Computed values

PtNbGe [Pnma], (010) facet, 5.9 Å slab / v2-sregTM / work function Φ 4.54 eV
AlZnNi4Zr2 [P-3m1], (10-10) facet, 10.5 Å slab / HSE / work function Φ 3.63 eV
Zr2Ge [I4/mmm], (100) facet, 7.8 Å slab / optPBE-vdW / work function Φ 3.75 eV
Sc2TeSe [P-6m2], (11-20) surface, 9.7 Å film / GGA-PBEsol / work function Φ 3.37 eV
Co2SrGeP [I4mm], (100) facet, 5.7 Å slab / HSE / work function Φ 3.69 eV
Ni3Cs2Te4 [Fmmm], (110) facet, 5.7 Å slab / WC / work function Φ 2.25 eV
Ti3Ir2NiInAl2 [Amm2], (010) surface, 6.2 Å film / HSE / work function Φ 4.41 eV
Pd2AsTe, thin (11-20)-oriented layer, ~8 Å thick / GGA-PBEsol / work function Φ 4.83 eV
Ni6Ge2Si [P-62m], (10-10) facet, 22.2 Å slab / HSE12s / work function Φ 4.86 eV
Cu2NiTi, thin (001)-oriented layer, ~10 Å thick ({001} of the parent tetragonal lattice) / HSE / work function Φ 4.77 eV
AlNiPtCo [R3m], (11-20) facet, 8.1 Å slab / r²SCAN / work function Φ 4.51 eV
InNbS2 [P-6m2], (11-20) facet, 4.9 Å slab / r²SCAN / work function Φ 4.18 eV
Ni2Zr2Sb, thin (100)-oriented layer, with a thickness of about 10 Å, orientation given in the ordered crystal's own axes / HSE / work function Φ 3.45 eV
Cu3Ni2Y2 [C2/m], (100) facet, 8.8 Å slab / DFT-LDA / work function Φ 3.34 eV
GaMg2 [R32], (10-10) facet, 4.6 Å slab / HSE / work function Φ 3.82 eV
NiPt2Fe2Mn [P4/mmm], (110) facet, 7.6 Å slab / vdW-DF2 (remark: not the ground state) / work function Φ 4.67 eV